First-principles data

Compound; Space group; Method; Result
In3Pt2Sc2Ge; Cm; DFT-r2SCAN; "electric field gradient (EFG) Vzz at germanium nuclei 6.21 ×10²¹ V/m²; quadrupole asymmetry parameter for germanium 0.68; magnitude of the Ge quadrupole coupling constant 29.4 MHz; highest ν_NQR(Ge) 4.71 MHz"
Al16Rh7Zr6; Fm-3m; DFT-r2SCAN; net spin moment 0.08 μB/atom
Bi3Te4; C2/m; r2SCAN+rVV10; minimum Bi–Te interatomic distance 3.08 Å
D022 ZrAl3; I4/mmm; DFT-r2SCAN; "Im ε_inter at ħω = 3 eV 24; Im ε_inter at ħω = 5 eV 14"
RuRh2In4; I4/mmm; DFT-r2SCAN; B0 145 GPa
Cu4Mg4Y3; Immm; DFT-r2SCAN; "⟨V_Bader⟩(Y) 18.1 Å3; ⟨V_Bader⟩(Mg) 8.5 Å3; ⟨V_Bader⟩(Cu) 34.8 Å3"
Sr4CaGe3; I4/mcm; DFT-r2SCAN; "Im ε_inter at ħω = 3 eV 11; Im ε_inter at ħω = 5 eV 5.1"
C4H8F2O6Pb2S2; C2/c; r2SCAN+rVV10; B0 41 GPa
In5Pd6Ni; Immm; DFT-r2SCAN; "3d orbital population per Ni atom (occupied states) 8.8; normalized first moment of the occupied Ni 3d projected density of states about EF -1.39 eV; 4d orbital population per Pd atom (occupied states) 9.4; normalized first moment of the occupied Pd 4d projected density of states about EF -3.29 eV; 5s orbital population per In atom (occupied states) 1.0; normalized first moment of the occupied In 5s projected density of states about EF -6.74 eV"
Pd2RhY3; P4/mmm; DFT-r2SCAN; "colour parameter L* 74; color coordinate a* 3; CIELAB b* (+ yellow, − blue) 13; CIELAB chroma 13"
Ba2Ag4Ga3Al; P-4m2; DFT-r2SCAN; "5d-projected local density of states at the Fermi level per eV per barium atom 0.71; 4d-projected local density of states at the Fermi level per eV per silver atom 0.074; 4s-projected local density of states at the Fermi level per eV per gallium atom 0.043; 4p-projected local density of states at the Fermi level per eV per gallium atom 0.93; 3p-projected local density of states at the Fermi level per eV per aluminum atom 0.70"
zinc cyanamide; I-42d; r2SCAN shifted to the HSE06 gap; "direct-transition absorption onset at α = 1 × 10⁴ cm⁻¹ 5.67 eV; computed absorption onset relative to the band gap 0.77 eV; direct-transition absorption onset at α = 10 × 10⁴ cm⁻¹ 6.28 eV; absorption coefficient at 589 nm from direct transitions 0.00 per μm; ideal solar cell efficiency for a 0.5 μm thick absorber with direct absorption only 0.0 %"
Cd3PCl3; Pnma; r2SCAN+rVV10; "Bader partial charge averaged over Cd sites 0.91 e; Bader partial charge averaged over P sites -0.74 e; Bader partial charge averaged over Cl sites -0.67 e"
La5Al5Sn; P-6m2; DFT-r2SCAN; "5s orbital population per Sn atom (occupied states) 1.4; normalized first moment of the occupied Sn 5s projected density of states about EF -7.07 eV; 5p orbital population per Sn atom (occupied states) 2.9; normalized first moment of the occupied Sn 5p projected density of states about EF -1.75 eV"
Ag2BiCl5; C2/c; r2SCAN+rVV10; "hole effective mass along [101] 1.2 m_0; b-axis hole mass mh,b 2.4 m_0; m*h (16° off [10−1]) 3.2 m_0"
Al2ZnAuCa; I4mm; DFT-r2SCAN; "colour parameter L* 82; color coordinate a* 1; CIELAB b* (+ yellow, − blue) 2; CIELAB chroma 2"